Simulation summary

the third intermediate in the aqueous cleavage of the Si-O bond of SiF3-OSi(OH)3 (a cluster model of SiO2) by F⁻, 6 further explicit waters, etchant at 1 mol/L, associative path; at this point: adduct | ωB97M-V/SMD//B3LYP-D4 | Wiberg bond index (WBI) for the Si-O bond to the departing group: 0.55 | q_IAO(central Si): 1.95 e | IAO charge q(O) of the leaving atom: -1.04 e
gaseous Si(tBu)Cl3, name: (tert-butyl)trichlorosilane | binary-encounter-Bethe (BEB) theory on G0W0 levels//ωB97X-D3(BJ) (remark: not checked against measurements) | Maxwellian-averaged ionization rate coefficient at an electron temperature of 2 eV: 3.6e-16 m³/s | Maxwellian-averaged ionization rate coefficient at an electron temperature of 3 eV: 3.7e-15 m³/s | Maxwellian-averaged ionization rate coefficient at an electron temperature of 5 eV: 2.9e-14 m³/s | Maxwellian-averaged ionization rate coefficient at an electron temperature of 10 eV: 1.6e-13 m³/s
hydroxylated α-Al2O3(0001), with 15.3 bridging OH per nm², C atom (in a molecule with no bond to the surface; bonded to H, 2 C and Ru; C-C 1.41 to 1.42 Å, C-Ru 2.21 Å; one of 6 alike) of intact adsorbed (benzene)(1,3-cyclohexadiene)ruthenium, coverage 0.73 per nm² | r²SCAN+rVV10 | bond length d(C-H): 1.08 Å | height h above the top non-H atom of the adsorbate-free slab: 4.2 Å
bare hexagonal La2O3(0001), Si atom (in ClH2Si; bonded to 2 H and Cl, and to O of the surface) of reacted SiH2Cl2 (split into ClH2Si (on La and O) and Cl (on La)), coverage 0.83 per nm² | r²SCAN+rVV10 (remark: other products may be lower) | smallest bond length d(Si–H): 1.47 Å | largest bond length d(Si–H): 1.48 Å | bond length d(Si-Cl): 2.11 Å | adsorbate–substrate bond distance d(Si–O): 1.63 Å | height h above the top non-H atom of the adsorbate-free slab: 2.2 Å